{"formula": "orthorhombic Sb2Se3", "sg": "Pnma", "case": "P on Se's site, on the 4c site with 3 Sb neighbours at a mean 2.87 Å, with the pure elements as reservoirs", "xc": "HSE06", "remark": "not checked against measurements", "defect formation enthalpy with the Fermi energy at midgap [eV]": 1.15, "most stable charge state with the Fermi level at midgap [e]": -1, "defect formation energy at the valence band maximum (q = +1) [eV]": 0.59, "defect formation energy at the valence band maximum (q = -1) [eV]": 1.87}
{"formula": "γ-InSe", "sg": "R3m", "case": "interstitial Mn, each chemical potential set to the energy per atom of the pure element", "xc": "r²SCAN+rVV10 with HSE06 band edges", "remark": "a lower state may be missing; not checked against measurements", "defect formation enthalpy with the Fermi energy at midgap [eV]": 0.36, "most stable charge state with the Fermi level at midgap [e]": 2}
{"formula": "cubic ordered Ga0.875Al0.125As", "sg": "F-43m", "case": "Si incorporated on the Al sublattice, ordered alloy, chemical potentials referenced to the elemental phases", "xc": "r²SCAN with HSE06 band edges", "remark": "not checked against measurements", "defect formation enthalpy with the Fermi energy at midgap [eV]": 1.33, "most stable charge state with the Fermi level at midgap [e]": 1}
{"formula": "tetragonal ordered Ga0.5Al0.5Sb", "sg": "P-4m2", "case": "interstitial Fe, ordered alloy, chemical potentials referenced to the elemental phases", "xc": "r²SCAN+rVV10 with HSE06 band edges", "remark": "a lower state may be missing; not checked against measurements", "defect formation enthalpy with the Fermi energy at midgap [eV]": 2.01, "most stable charge state with the Fermi level at midgap [e]": 1}
{"formula": "cubic ordered Ga0.25Al0.75P", "sg": "P-43m", "case": "Ba incorporated on the Al sublattice, ordered alloy, chemical potentials referenced to the elemental phases", "xc": "r²SCAN with HSE06 band edges + a polaron self-interaction correction", "remark": "not converged with the cell's size; not checked against measurements", "defect formation enthalpy with the Fermi energy at midgap [eV]": 2.80, "most stable charge state with the Fermi level at midgap [e]": 0.00}
{"formula": "Al7BN8", "sg": "Cm", "case": "W on B's site, an ordered alloy, with the pure elements as reservoirs", "xc": "HSE06", "remark": "a hybrid suits this metal reservoir poorly; not checked against measurements", "defect formation enthalpy with the Fermi energy at midgap [eV]": 2.15, "most stable charge state with the Fermi level at midgap [e]": 1, "defect formation energy at the valence band maximum (q = +3) [eV]": -3.75, "defect formation energy at the valence band maximum (q = +2) [eV]": -2.33, "defect formation energy at the valence band maximum (q = +1) [eV]": -0.37, "defect formation energy at the valence band maximum (q = 0) [eV]": 3.28}
{"formula": "tetragonal BaTiO3", "sg": "P4mm", "case": "Ag on Ti's site, with the pure elements as reservoirs", "xc": "rev-vdW-DF2 with HSE06 band edges", "remark": "the perfect host is probably unstable at 0 K; not checked against measurements", "defect formation enthalpy with the Fermi energy at midgap [eV]": 9.97, "most stable charge state with the Fermi level at midgap [e]": -2}
{"formula": "2H-MoSe2", "sg": "P6_3/mmc", "case": "I incorporated on the Se sublattice, each chemical potential set to the energy per atom of the pure element", "xc": "r²SCAN+rVV10 with HSE06 band edges", "remark": "not checked against measurements", "defect formation enthalpy with the Fermi energy at midgap [eV]": 1.69, "most stable charge state with the Fermi level at midgap [e]": 1}